{"compound": "Zn2SbBr", "space_group": "R-3m", "method": "MACE-MPA-0 (machine-learned potential)", "elastic tensor component C11 [GPa]": 43.45, "elastic tensor component C12 [GPa]": 43.45, "elastic tensor component C13 [GPa]": 29.35, "elastic tensor component C33 [GPa]": 61.71, "elastic tensor component C44 [GPa]": 0.44}
{"compound": "tetragonal V2Se5", "space_group": "I4/mmm, No. 139", "method": "PET-OMAD-S (machine-learned potential)", "elastic tensor component C11 [GPa]": 55.99, "elastic tensor component C12 [GPa]": 87.30, "elastic tensor component C13 [GPa]": 36.97, "elastic tensor component C33 [GPa]": 42.07, "elastic tensor component C44 [GPa]": 7.40}
{"compound": "rhombohedral MgAg2C2O6", "space_group": "R-3, No. 148", "method": "DFT-PBEsol", "elastic tensor component C11 [GPa]": 174.6, "elastic tensor component C12 [GPa]": 78.45, "elastic tensor component C13 [GPa]": 70.86, "elastic tensor component C33 [GPa]": 93.85, "elastic tensor component C44 [GPa]": 0.44}
{"compound": "tetragonal TiO2", "space_group": "P4_2/nmc, No. 137", "method": "DFT-PBEsol", "remark": "doubtful: the cell is unstable against strain in DFT", "elastic tensor component C11 [GPa]": 289.0, "elastic tensor component C12 [GPa]": 337.7, "elastic tensor component C13 [GPa]": 65.74, "elastic tensor component C33 [GPa]": 182.4, "elastic tensor component C44 [GPa]": -168.3}